First-principles data

amorphous ZrO2 film on amorphous Al2O3, Al atom (bonded to 3 O at 1.86 to 1.89 Å and 1 Zr at 3.15 Å; 1.7 Å from the defect's centre; 1.6 Å into the amorphous Al2O3 from the interface) at an O vacancy (charge 0; 0.1 Å into the amorphous Al2O3 from the interface) in a stack
functional: HSE06 ΔSCF
remark: atoms' shifts narrowly missed their lab check; one small model of the interface; the frozen core made Al's shifts 12% off in test molecules
ΔE_B(Al 2p) relative to the same atom in the defect-free system: -1.23 eV

monoclinic HfO2(001) between Ti3AlC(001) electrodes, Al atom (bonded to 1 O at 1.87 Å and 7 Ti at 2.74 to 3.10 Å; 3.2 Å from the defect's centre; in the electrode's outer plane) at La on Ti's site (0.5 Å outside the electrode's outer plane) in a stack
functional: r²SCAN ΔSCF
remark: atoms' shifts narrowly missed their lab check; one small model of the interface; atoms move off their sites; the stack's own moments are left out; the frozen core made Al's shifts 12% off in test molecules
Al 2p BE shift vs. the mean BE inside the defect-free electrode: 0.35 eV

Al2O3-on-Al0.25Ga0.75N heterostructure with (0001) substrate orientation, Al atom (bonded to 1 O at 1.81 Å and 3 N at 1.89 to 1.91 Å; bonded to the added O; 1.7 Å into the Al0.25Ga0.75N from the interface at the N face (000-1) of Al0.25Ga0.75N) at an N dangling bond (backed by two Ga and one Al) with O in place of the N (charge 0; 1.2 Å into the Al0.25Ga0.75N from the interface at the N face (000-1) of Al0.25Ga0.75N) in a stack
functional: PBEsol ΔSCF on HSE06 geometries
remark: atoms' shifts narrowly missed their lab check; one small model of the interface; the glass has partly ordered; the frozen core made Al's shifts 12% off in test molecules
ΔE_B(Al 2p) relative to the same atom in the defect-free system: 0.23 eV
initial-state component of the Al 2p CLS vs. the same atom in the defect-free cell: 0.18 eV
ΔE_B^final(Al 2p), screening term only, vs. the same atom without the defect: 0.05 eV

sapphire (Al2O3), chlorine–magnesium defect pair (Cl(O)–Mg(Al)), charge 0, atom: Al with 5 O at 1.78 to 2.01 Å and 1 Cl at 2.12 Å, 2.1 Å from the defect
functional: PBEsol ΔSCF on r²SCAN geometries
remark: such values missed their lab check, which had only other elements
Al 2p BE shift vs. pristine crystal: 0.06 eV

polar-oriented Al0.25Ga0.75N with SiO2 overlayers, Al atom (bonded to 1 F at 1.67 Å and 3 N at 1.86 to 1.89 Å; bonded to the added F; 0.9 Å into the Al0.25Ga0.75N from the interface at the metal face (0001) of Al0.25Ga0.75N) at a Ga dangling bond (backed by three N) with added F (charge 0; at the interface at the metal face (0001) of Al0.25Ga0.75N) in a stack
functional: HSE06 ΔSCF
remark: atoms' shifts narrowly missed their lab check; one small model of the interface; the passivant doesn't stay bonded at the defect; the defect has rebonded away from its first site; the frozen core made Al's shifts 12% off in test molecules
ΔE_B(Al 2p) relative to the same atom in the defect-free system: -1.08 eV

amorphous Al2O3 on amorphous InGaZnO4, Al atom (bonded to 4 O at 1.75 to 1.99 Å; 3.8 Å from the defect's centre; 2.9 Å into the amorphous Al2O3 from the interface) at an O vacancy with added F (charge +1; 0.9 Å into the amorphous Al2O3 from the interface) in a stack
functional: PBEsol ΔSCF on HSE06 geometries
remark: atoms' shifts narrowly missed their lab check; one small model of the interface; includes a wider rearrangement of the stack; atoms move off their sites; the frozen core made Al's shifts 12% off in test molecules
Al 2p BE shift (reference: mean peak position inside the amorphous Al2O3, defect absent): 0.88 eV
initial-state component of the Al 2p binding-energy shift, referenced to the average peak position inside the pristine a-Al2O3: 0.83 eV
final-state relaxation component of the aluminum 2p photoemission shift from the average line inside the amorphous Al2O3 before the defect is introduced: 0.05 eV

amorphous Al2O3 film on amorphous InGa3Zn2O8, Al atom (bonded to 5 O at 1.81 to 2.11 Å; 2.0 Å from the defect's centre; 2.5 Å into the amorphous Al2O3 from the interface) at an O vacancy (charge 0; 1.9 Å into the amorphous Al2O3 from the interface) in a stack
functional: PBEsol ΔSCF on HSE06 geometries
remark: atoms' shifts narrowly missed their lab check; one small model of the interface; the frozen core made Al's shifts 12% off in test molecules
Al 2p BE shift (reference: mean peak position inside the amorphous Al2O3, defect absent): 0.70 eV
initial-state component of the Al 2p binding-energy shift, referenced to the average peak position inside the pristine a-Al2O3: 1.12 eV
final-state relaxation component of the aluminum 2p photoemission shift from the average line inside the amorphous Al2O3 before the defect is introduced: -0.42 eV

amorphous Al2O3 layer between (001)-oriented TaN electrodes, Al atom (bonded to 3 O at 1.74 to 2.04 Å and 1 N at 1.89 Å; 2.0 Å into the amorphous Al2O3 from the electrode's outer plane) in a stack
functional: r²SCAN ΔSCF
remark: atoms' shifts narrowly missed their lab check; one small model of the interface; the stack has a lower, rebuilt form; the shift's zero is unsure by a few tenths of an eV; the frozen core made Al's shifts 12% off in test molecules
core-level shift (CLS) of Al 2p from its mean binding energy in amorphous Al2O3 between 3 and 5.5 Å from the metal: -0.87 eV